Calculations on an N atom (bonded to 1 Al at 1.88 Å and 3 Ga at 1.92 to 1.95 Å; 3.4 Å from the defect's centre; 3.9 Å into the Al0.25Ga0.75N from the interface at the metal face (0001) of Al0.25Ga0.75N) at a Ga dangling bond (backed by three N) with Si in place of the Ga (charge 0; 0.5 Å into the Al0.25Ga0.75N from the interface at the metal face (0001) of Al0.25Ga0.75N) in a stack of SiO2/Al0.25Ga0.75N (polar faces) with r2SCAN ΔSCF on HSE06 geometries (remark: atoms' shifts narrowly missed their lab check; one small model of the interface) yield a N 1s core-level shift relative to the mean binding energy inside defect-free Al0.25Ga0.75N of -0.09 eV.
With HISS, we obtain for an N dangling bond (backed by three Si) near the interface of Si3N4 on Si(111) (5.2 Å into the amorphous Si3N4 from interface 1, total charge 0, reaction: N-H + H′2 → N-H′ + HH′) (remark: one path at one site in one model; not checked against measurements) an initial-state energy relative to the isolated neutral passivated site and gas-phase H2 of 0.60 eV and an energy of the reaction end point, taking the isolated charge-neutral passivated site plus H2(g) as zero of 0.60 eV.
With HSE06 + a hydrogenic model with r2SCAN's band mass, we obtain for Ag_Pb in galena (lead monosulfide) (Fm-3m, No. 225) (remark: spin-orbit coupling matters here, and is left out; less sure for a partly filled d or f shell; this method missed its lab check) a (0/−1) acceptor level above the valence band of 0.00 eV and a (0/−1) acceptor level below the conduction band of 0.80 eV.
With PBEsol on HSE06 geometries, we obtain for the (Ta_Hf + In_Hf) complex in monoclinic hafnium(IV) oxide (P2_1/c, No. 14) (charge +1, spin 1/2, about C1 symmetry, nucleus: Ta with 7 O at 1.93 to 2.25 Å, part of the defect, 3.71 Å from the atom with the most spin) (remark: transition-metal guests' couplings missed their lab check; the isotropic part lacks core polarization) a tantalum-181 axial hyperfine constant (A∥ − a)/2 of 0.39 MHz.
Calculations on the reaction MoCl4* + Al* → MoCl3* + AlCl* on Mo(321) precovered with 5.4 Al per nm² (1.11 nm² cell) with harmonic transition-state theory on r2SCAN+rVV10//rev-vdW-DF2 (remark: the same calculation in rev-vdW-DF2 missed its lab check on clean surfaces' barriers; it may split as it lands; only an estimate, as no saddle converged; may be too fast, as any rise to the separated fragments isn't counted) yield a base-10 logarithm of the per-site forward rate constant in s⁻¹ at 200 °C and unit coverages of 5.3, a base-10 logarithm of the per-site forward rate constant in s⁻¹ at 300 °C and unit coverages of 6.6 and a base-10 logarithm of the per-site forward rate constant in s⁻¹ at 400 °C and unit coverages of 7.6.
Calculations on an O atom (of a hydroxyl; neighbours Ga at 1.94 Å (which has 3 O), Ga at 2.03 Å (6 O), Zn at 2.10 Å (5 O); H at 1.019 Å; 1.02 Å from the defect) at interstitial H (charge -1; as a hydroxyl; nearest metals Zn at 2.5 Å, Ga at 2.5 Å, Ga at 2.6 Å, Ga at 2.6 Å and Ga at 2.8 Å) in amorphous Ga-Zn mixed oxide with a molar Ga-to-Zn ratio of 5:1 with DFT (r2SCAN) (remark: not checked against measurements; a learned potential made the glass; metals trap two of the electrons; without the cell's charged background, about 0.2 eV higher per unit of positive charge; with the core hole its sign may differ) yield an initial-state contribution to the O 1s binding energy shift from the average over O atoms in the defect-free film of 0.20 eV and an O 1s binding energy shift without final-state effects, relative to the same atom in the absence of the defect of 0.63 eV.
Calculations on Ni_La in hexagonal lanthanum sesquioxide (charge -1, spin 1, about C3v symmetry, nucleus: Ni with 4 O at 2.00 to 2.03 Å, part of the defect and with the most spin) with hybrid DFT (HSE06) (remark: transition-metal guests' couplings missed their lab check; much of the isotropic part may be the PAW potential's error; the orbital term is left out, and may be large) yield an A_iso(⁶¹Ni) of 49.1 MHz.
Calculations on HfSSe (Se-Hf-S from the top) on SnS2 in the AbC BcA stacking (registry given bottom first, anions in caps, strained to a shared lattice constant a) with HSE06 on r2SCAN+rVV10 geometries (remark: not checked against measurements) yield a computed E_gap of 1.28 eV.
Calculations on a random distribution of Re on the Cu sublattice of tetragonal copper dialuminide (I4/mcm, No. 140) (11.9 defects per 100 lattice sites, i.e. 36% of the Cu sublattice) with DFT (PBEsol) (remark: not fully relaxed) yield a closest Re···Re contact of 2.42 Å, a smallest separation between any rhenium atom and its nearest copper neighbour of 2.47 Å, a smallest separation between any rhenium atom and its nearest aluminum neighbour of 2.48 Å, a closest Cu···Cu contact of 2.33 Å, a smallest separation between any copper atom and its nearest aluminum neighbour of 2.44 Å and a closest Al···Al contact of 2.67 Å.
With DFT (r2SCAN), we obtain for Ag at the fcc Rh Σ9 (221)[1-10] symmetric tilt GB (one solute per 0.87 nm² of boundary area) (remark: this method missed its lab check) an energy change on moving the solute from a substitutional site in bulk Rh to the most stable segregation site of -0.35 eV.
With DFT (PBEsol), we obtain for ZrO2:(Mg,Ta) in the polar Pca2₁ phase, on 6.25% and 12.5% of cation sites respectively (at zero stress, one Zr26Ta4Mg2O64 SQS realization, spatially uniform switching, roles of polar and spacer layers exchanged) (remark: not checked against measurements) an energy offset of the reversed-polarization state from the starting state, without dopant migration of 0.6 meV per formula unit and a ferroelectric polarization Ps along c, half of the total reversal 2P_s of 53.0 μC cm⁻².
Calculations on the CH3CH2I* → C2H5* + I* step on the (0001) facet of Ru precovered with 1.3 COD per nm² (1.59 nm² cell, cod: 1,5-cyclooctadiene) with harmonic transition-state theory on optB88-vdW//rev-vdW-DF2 (remark: the same calculation in rev-vdW-DF2 missed its lab check on clean surfaces' barriers; further bonds break past the saddle) yield a 200 °C forward rate constant, log10(k/s⁻¹) of 11.9, a 300 °C forward rate constant, log10(k/s⁻¹) of 12.0, a 400 °C forward rate constant, log10(k/s⁻¹) of 12.1 and a log10 kb (s⁻¹ per site, unit coverages) at 300 °C of -1.0.
With ωB97M-V/SMD//B3LYP-D4, we obtain for the aqueous cleavage of the Sn-O bond of Sn(OH)3-OSn(OH)2CH3 (a cluster model of a tin-oxo resist) by H2O2 (keeping its O-O bond) (microsolvated by 3 extra waters, 1 mol/L etchant, metal binds the entering ligand first) (remark: this method missed its lab check; the metal has fewer neighbors than in many solids, so may react far more easily than its film; the metal may hold too few waters; ωB97M-V's barriers on metals are below measured ones; forms with a further bridge, which can be much lower, were left out) a Gibbs free energy of activation ΔG‡ at 25 °C for the greatest climb from the reactants or any previously reached minimum of 46.3 kJ/mol and a base-10 logarithm of the per-bond Eyring rate in s⁻¹ at 25 °C and an etchant concentration of 1 mol L⁻¹ of 4.7.
Calculations on a Ga atom (bonded to 4 O; 2.69 Å from the defect) at interstitial H (charge -1; as a hydroxyl; nearest metals Ga at 2.4 Å, Ga at 2.4 Å, Ga at 2.7 Å, Zn at 2.8 Å and Ga at 3.1 Å) in amorphous Ga-Zn mixed oxide with a molar Ga-to-Zn ratio of 2:1 with LAK on r2SCAN geometries (remark: such values missed their lab check; a learned potential made the glass; metals trap two of the electrons; includes a lasting rearrangement of the glass) yield a C_Q(⁷¹Ga) of 9.3 MHz.
With r2SCAN+rVV10 with HSE06 band edges, we obtain for Cr_i in orthorhombic diantimony triselenide (remark: a lower state may be missing; less sure for a partly filled d or f shell) a (+3/+2) triple donor level above the valence band of 0.85 eV, a (+3/+2) triple donor level below the conduction band of 0.56 eV, a (+2/−1) transition level above the valence band of 1.03 eV and a (+2/−1) transition level below the conduction band of 0.39 eV.
Calculations on the elementary step Si3H8* → SiH3SiH2* + SiH3* on the Si-terminated tetragonal MoSi2(112) slab bearing 8.1 Cl per nm² (cell cross-section 1.24 nm^2) with harmonic transition-state theory on rev-vdW-DF2 (remark: this method missed its lab check on clean surfaces' barriers; the surface itself rearranges; the layer has a lower arrangement that the search missed; the layer rearranges into a higher form than its reference, and a lower one may exist; may include a further rebuilding of the surface; DFT didn't follow the whole path) yield a 200 °C forward rate constant, log10(k/s⁻¹) of -17.6, a 300 °C forward rate constant, log10(k/s⁻¹) of -12.5 and a 400 °C forward rate constant, log10(k/s⁻¹) of -8.9.
Calculations on the reactant complex of the gas-phase oxidative addition Pt(CH3)2 + PH3 → PtH(CH3)2(PH2) (singlet) with r2SCAN-D4//ωB97X-D3(BJ) (remark: not checked against measurements; strong spin-orbit coupling is left out) yield a ΔH(298 K) relative to separated reactants of -125.0 kJ/mol.
With DD-r2SCAN, we obtain for N_O in bixbyite scandium sesquioxide (spin state with total moment 1 μB for defect charge +2 and 0 μB for defect charge +1) (remark: such values missed their lab check) a Franck–Condon shift dFC in charge state +2, from the geometry of charge state +1 of 1.40 eV, a S (q = +2, from the q = +1 geometry) of 22, a ħΩ (charge +2, +2/+1 configuration coordinate) of 60 meV, a Franck–Condon shift dFC in charge state +1, from the geometry of charge state +2 of 1.35 eV, a S (q = +1, from the q = +2 geometry) of 23 and a ħΩ (charge +1, +2/+1 configuration coordinate) of 54 meV.
With LAK with a full core hole on r2SCAN geometries, we obtain for an O atom (neighbours In at 2.04 Å (which has 5 O), In at 2.07 Å (5 O), In at 2.10 Å (5 O); 2.58 Å from the defect) at an O vacancy (charge +2; the missing O was bonded to 3 In and 1 Ga; nearest metals In at 2.4 Å, In at 2.5 Å, Ga at 2.7 Å, In at 2.7 Å and Ga at 3.2 Å) in amorphous In-Ga mixed oxide with a molar In-to-Ga ratio of 1:1 (broadening of 1 eV, energy axis shifted so the ZnO peak matches experiment) (remark: not checked against measurements; a learned potential made the glass; the structure isn't a minimum in HSE06) a σ_peak (O K-edge absorption, 1st of 3 peaks) of 0.93 Mb, an O K-edge XANES peak height (absolute cross section, 2nd of 3 peaks) of 0.73 Mb and an O K-edge absorption cross section at the 3rd of 3 peaks of 0.47 Mb.
Calculations on outward diffusion of H at the Si-terminated ZrSi2(021) surface (axes c < a < b, 1.6 H atoms/nm², from its most stable site 2.58 to 5.16 Å deep to that up to 2.58 Å deep) with RPBE on rescaled rev-vdW-DF2 geometries (remark: not checked against measurements) yield a zero-point-exclusive overall barrier height of 0.21 eV.
With r2SCAN on HSE06 geometries, we obtain for Hf on Si's site next to S on O's site in α-quartz SiO2 (P3221) (charge +1, spin 1/2, about C1 symmetry, nucleus: O with 1 Si at 1.61 Å and 1 Hf at 1.93 Å, 2.81 Å from the atom with the most spin) an electric quadrupole interaction constant eQV_zz/h of O-17 of -2.62 MHz and a net unpaired spin inside the atomic Voronoi polyhedron of 0.042 electrons.
Calculations on one impact of a neutral 25 eV Ar atom on single layer of WSe2 (normal impact, line of incidence missing the top Se by 1.12 Å and the W 1.7 Å below the top by 1.16 Å, substrate at 0 K, z measured downward from the highest host atom, z < 0 above) with r2SCAN molecular dynamics (remark: one trajectory, not a mean) yield a ΔE_pot at 1.2 fs of -0.02 eV, a ΔE_pot at 7.1 fs of 0.07 eV, a ΔE_pot at 13 fs of 0.83 eV, a ΔE_pot at 19.2 fs of 4.39 eV, a ΔE_pot at 26.4 fs of 12.19 eV and a ΔE_pot at 39.6 fs of 14.66 eV.
With r2SCAN ΔSCF, we obtain for an In atom (with a share of the trapped electrons; neighbours O at 2.14, 2.20 and 2.22 Å; nearest metal Ga at 2.70 Å; 2.21 Å from the defect) at an O vacancy holding one H (charge -1; as H on metal; the missing O was bonded to 1 In and 2 Ga; nearest metals Ga at 1.6 Å, Ga at 2.0 Å, In at 2.2 Å, Ga at 3.3 Å and Ga at 3.3 Å) in amorphous In-Ga mixed oxide with a molar In-to-Ga ratio of 1:5 (remark: not checked against measurements; a learned potential made the glass; metals trap two of the electrons, and in HSE06 such forms are almost never as stable as charge +1; without the cell's charged background, about 0.2 eV higher per unit of positive charge) an In 3d binding energy relative to the average for indium in the defect-free film of -0.41 eV.
Calculations on the (V_C + N_C) complex in diamond (carbon) (charge +1, C3v symmetry, atom: the defect's N, with 3 C as neighbours) with PBEsol at r2SCAN's lattice yield a highest local vibrational mode (LVM) frequency with only this atom allowed to move of 903 cm⁻¹.
With r2SCAN-D4//ωB97X-D3(BJ), we obtain for the reaction of Zr(NH2)Cl3 with NH3 to form Zr(NH2)2Cl2 and HCl in the gas phase (remark: the same calculation in ωB97M-V missed its lab check on transition metals' reaction enthalpies) an enthalpy change from reactants to products at 298 K of 87.4 kJ/mol.
With RPBE//r2SCAN+rVV10, we obtain for the reaction HCl(g) → Cl(surface) + 1/2 H2(g) on bare ZrN(100) following chlorine adsorption, 1.2 × 10¹⁴ cm⁻² Cl added (0.84 nm^2 surface supercell) (remark: not checked against measurements) a mean reaction energy between zero coverage and this coverage of -2.03 eV.
Calculations on the reaction As-As + HCl → As-Cl + H-As of one molecule with one As-As bond in amorphous As2Se3 (at one 2.5 Å bond picked as typical, with the attacked As bonded to 2 Se and 1 As, and the leaving As to 2 Se and 1 As at angles of 89° and 101° to the bond) with r2SCAN on r2SCAN+rVV10 geometries (remark: the same calculation in r2SCAN+rVV10 missed its lab check on reaction energies; a learned potential made the glass) yield a ΔE_rxn (vs. free molecule + empty glass, negative = favourable) of 0.65 eV.
Calculations on diffusion of the pair of substitutional Al and a vacancy on Ti sites along the Σ11 (113)[1-10] symmetric tilt grain boundary in rock-salt TiN with RPBE (remark: not checked against measurements) yield an energy barrier to migration along [33-2] of 2.83 eV.
Calculations on an O atom (bonded to 3 In and 1 Zn; 3.91 Å from the defect) at interstitial H (charge -1; as H on metal; nearest metals Zn at 1.6 Å, In at 1.9 Å, In at 3.1 Å, In at 3.3 Å and Zn at 3.5 Å) in a-In–Ga–Zn–O with cation ratio In:Ga:Zn = 2:1:3 with DFT (r2SCAN) (remark: not checked against measurements; a learned potential made the glass; usually not the lowest form at this charge; without the cell's charged background, about 0.2 eV higher per unit of positive charge; with the core hole its sign may differ) yield an initial-state contribution to the O 1s binding energy shift from the average over O atoms in the defect-free film of 0.10 eV and an O 1s binding energy shift without final-state effects, relative to the same atom in the absence of the defect of 0.06 eV.
Calculations on the gas-phase protonolysis CrO2Cl2 + (CH3)2NNH2 → CrO2(CH3N(CH3)NH)Cl + HCl with transition-state theory with Eckart tunneling on CCSD(T)//ωB97X-D3(BJ) (remark: the same calculation in ωB97M-V missed its lab check on rates; part of the path wasn't followed, so the barrier may be higher; its basis overbinds saddles with such heavy atoms, so the barrier is probably too low) yield a log10 of the high-pressure-limit rate constant (cm³ molecule⁻¹ s⁻¹) at 100 °C of -17.6, a log10 of the high-pressure-limit rate constant (cm³ molecule⁻¹ s⁻¹) at 200 °C of -17.2, a log10 of the high-pressure-limit rate constant (cm³ molecule⁻¹ s⁻¹) at 300 °C of -16.9 and a log10 of the high-pressure-limit rate constant (cm³ molecule⁻¹ s⁻¹) at 400 °C of -16.7.
With rev-vdW-DF2 on r2SCAN+rVV10 geometries, we obtain for Ca adatom on a free-standing 1H-MoSe2 monolayer with two neighbouring V_Se2 column vacancies, top and bottom Se missing in each (remark: the same calculation in r2SCAN+rVV10 missed its lab check) an adsorption energy at the most stable site, relative to the isolated atom (positive = bound) of 4.24 eV, a penetration transition-state energy vs. free atom of -2.83 eV, a ΔE_min (ref. adatom on pristine sheet) of -3.22 eV and a relative energy of the pass-through transition state (zero: adatom on pristine sheet) of -1.81 eV.
With HISS, we obtain for an extra oxygen atom in an interstitial position near the (001) Si/SiO2 boundary (atomistic model 3) (a-SiO2 at 2.4 Å from interface 1, q = 0 with 2 bonded Si, q = -2 with 2 bonded Si, Fermi level at EV(Si), against gas-phase O2 molecules) (remark: one site in one model; its depth differs with its charge; not checked against measurements) a formation energy of the defect with charge q = -2 of 3.24 eV.